First-principles data

## amorphous HfO2 with 6.7 OH per nm², reaction MoO2Cl2 → MoO2Cl* + Cl* at a full inhibitor layer of trimethoxy(propyl)silane (bound by Si(nPr)(OMe)3 + H* → SiC5H13O2* + CH4O; 2.5 per nm²), 1.19 nm² cell
optB88-vdW//r2SCAN+rVV10 results
remark: not checked against measurements; in the adsorbed product the ligand only bridges to the surface; one patch of a glass that a learned potential made
reaction energy (from the separated reactants to the adsorbed products): -1.11 eV

## amorphous phase of SnO2, reaction Sn-O + HF → Sn-F + H-O of one molecule with one Sn-O bond, representative scissile bond of 2.25 Å, attacked Sn center 6-fold coordinated by O, departing O 3-fold by Sn, angled 106° and 118° from that bond
r2SCAN on r2SCAN+rVV10 geometries results
remark: the same calculation in r2SCAN+rVV10 missed its lab check on reaction energies; a learned potential made the glass; other bonds change too; the search is unsure in glasses with a metal; the molecule splits at another bond first
reaction energy (from the free gas and the empty glass, negative if favourable): 0.65 eV